According to r2SCAN+rVV10, GaAlSe$_{3}$ (#8) has a crystal density of 4.48 g/cm³, a decomposition energy (negative if stable) of 11 meV/atom and an energy of cohesion of 3.81 eV per atom.
At the r2SCAN meta-GGA level, Be$_{2}$Ge (#225) shows a crystal density of 3.92 g/cm³, an energy of cohesion of 3.60 eV per atom and a N(E$_{F}$) of 0.075 per eV per atom.
At the r2SCAN, at 300 K with vibrations level, Zr$_{2}$Rh$_{6}$B (#225) shows a mean atomic volume at T = 300 K (r²SCAN, lattice vibrations included) of 14.42 Å³/atom.
According to ensemble Monte Carlo (on r2SCAN's valleys corrected by HSE06), Li$_{2}$GeSe$_{3}$ (#38) (remark: with couplings borrowed from higher states) has an electron drift velocity reduction from E$_{peak}$ to 2E_peak of 17 %, a peak drift velocity v$_{p}$ of electrons of 1.22 10⁷ cm/s, an electric field to reach 90% of the maximum electron drift velocity of 89 kV/cm, a μ$_{e}$ along the field (Monte Carlo) of 250 cm²/(V s), a mean electron energy ⟨E⟩ (F = 100 kV/cm) of 0.110 eV and an electron ⟨v⟩ over the first 50 nm travelled at F = 100 kV/cm of 1.16 10⁷ cm/s.